DFT results

When CF4 on α-cristobalite SiO2(101) with 4.9 Si-CH3/nm² (coverage 0.61 × 10¹⁴ cm⁻², molecular state) is calculated with r2SCAN+rVV10 (remark: not checked against measurements), the E_slab+ads − E_slab − E_ads,free is -0.20 eV.